The (11-20) surface of layered LiCoO2 (space group R-3m) (5.6 Å film) was studied in optB86b-vdW, where its work function Φ equals 4.55 eV. When LiCoO2 (R-3m) is measured, the work function is 4.36 eV (p-type).
Within r2SCAN meta-GGA, the (110) surface of Pb2SSe (space group P4mm) (12.3 Å film) is found to have an ionization energy of 4.65 eV.
WSnS2Te2 (space group Imm2) was studied in DFT (PBEsol), where its mean atomic volume equals 27.6 Å³ per atom.
Within DFT (PBE), the (001) surface plane of Ti3Sn (space group Cmcm) (9.4 Å slab) is found to have a work function Φ of 4.27 eV.
The point defect Cl_S in ordered Zn0.25Cd0.75S (space group P-43m) (1/16 substitution) was studied in DFT-LDA, where its calculated largest eigenvalue gap in the neighborhood of the Fermi level equals 0.842 eV and its calculated energy separation between the highest filled and lowest empty states equals 0.000 eV.
A (101) film of LiMgN (about 12 Å thick, with Ag for the outermost Li) was studied in rev-vdW-DF2, where its ionization energy equals 3.41 eV.
Within r2SCAN meta-GGA, ordered Sn0.25Si0.25Ge0.5 (space group P3m1) is found to have an electronic density of states at the Fermi level N(EF) of 0.017 states/eV per atom.
The point defect Au_Mg in MgAl2S2Se2 (space group R-3m) (at a (0001) biaxial strain of -2.4% (ordered structure's axes), site fraction 1/4) was studied in SevenNet-0 (machine-learned potential) (remark: doubtful: it includes the strain energy of another functional's geometry), where its energy of substitution equals 3.86 eV.
The (010) surface plane of Ca2Cu (space group Pnma) (4.1 Å slab) was studied in r2SCAN meta-GGA, where its work function Φ equals 2.75 eV.
ordered Cd0.5Zn0.5O (space group P3m1) was studied in PBE+D4 (remark: doubtful: it includes the strain energy of another functional's geometry), where its E_f equals -1.23 eV atom⁻¹.
A neutral Fe vacancy in L10 NiFe (space group P4/mmm) (32-atom cell) was studied in DFT (PBEsol), where its density of states N(E) averaged over approximately EF ± 0.4 eV equals 0.859 states/eV per atom, its spin polarisation in the vicinity of the Fermi level equals -31.48 %, its net spin magnetic moment per cell equals 48.44 μB and its maximum atom-resolved spin moment equals 2.705 μB.
A neutral Li-on-Ti antisite (site 2 of 2) in LiTi3S6 (space group P-3m1) (30-atom cell) was studied in PBE+D3(BJ), where its mean outward displacement of first-shell atoms from the defect site equals 0.035 Å and its largest host-atom relaxation distance equals 0.199 Å.
Within PBE+D3(BJ), WMoS3Se (space group Pm) is found to have a mean atomic volume of 17.9 Å³ per atom.
Within RPBE, the (11-20) surface plane of CsLaNF (space group R3m) (5.8 Å slab) is found to have an ionization energy of 1.30 eV.
Within DFT (PBE), the point defect Nd_Ce in ceria (CeO2) (1/8 substitution) is found to have a calculated largest eigenvalue gap in the neighborhood of the Fermi level of 0.581 eV and a calculated energy separation between the highest filled and lowest empty states of 0.000 eV. Experimentally, undoped CeO2 (Fm-3m) has a band gap of 3.15 eV.
The point defect In_Ge (site 6 of 11) in Ge11Si3 (space group P1) (1/22 substitution) was studied in WC (remark: doubtful: it includes the strain energy of another functional's geometry), where its energy of substitution equals 0.61 eV.
The (001) surface of Cu2Sb-type MnAlGe (space group P4/nmm) (11.7 Å film) was studied in DFT (PBE) (remark: doubtful: it includes the strain energy of another functional's geometry), where its specific surface energy equals 1.21 J m⁻².
The point defect Va_Al^{0} (site 1 of 2) in InGa3Al2N6 (space group P3m1) (36 atoms/cell) was studied in DFT (PBEsol), where its mean outward displacement of first-shell atoms from the defect site equals 0.288 Å and its largest host-atom relaxation distance equals 0.312 Å.
The point defect Mg_Sn (site 5 of 5) in Si6GeSn5 (space group P3m1) (1/15 substitution) was studied in DFT (PBE) (remark: doubtful), where its net spin magnetic moment per cell equals 0.453 μB and its maximum atom-resolved spin moment equals 0.031 μB.
The (11-20) surface plane of NaSnN (space group P6_3mc) (10.0 Å slab) was studied in HSE06 hybrid DFT, where its calculated band gap equals 1.32 eV.
Within PBE+D3(BJ), a nanosheet of MoSeTe (space group C2/m) (number of layers: 1) is found to have an average nearest-neighbor distance of 2.593 Å, a thickness d from the bottommost to the topmost atom of 3.683 Å, a unit-cell edge length a of 3.394 Å and a b of 5.859 Å.
The point defect Si_Al in InGaAlAs3 (space group P3m1) (25% Si doping) was studied in r2SCAN meta-GGA (remark: doubtful: the moment doesn't fit the electron count, so bands are partly filled on this k-mesh), where its net spin magnetic moment per cell equals 0.539 μB and its maximum atom-resolved spin moment equals 0.077 μB.
A (110) film of CoNiAl2 (about 10 Å thick, with Cu for the outermost Al) was studied in DFT (PBEsol), where its total magnetic moment per atom equals 0.15 μB/atom.
Mg3Sn (space group P63/mmc) was studied in r2SCAN meta-GGA, where its mean atomic volume equals 22.1 Å³ per atom.